Simulation summary

Task: estimate the r²SCAN+rVV10 result for an N atom (bonded to C and N, and to Ti of the surface) of intact adsorbed 1,2,4-triazole on hydroxylated anatase TiO2(001), with 4.7 terminal OH per nm² (coverage 0.78 per nm²) (remark: the real surface's full reconstruction is left out).
Answer: internuclear distance of the nitrogen-carbon bond 1.33 Å, r(N-N) 1.35 Å, length of the N-Ti bond to the substrate 2.22 Å and height along the surface normal, measured from the adsorbate-free slab's topmost heavy atom 0.6 Å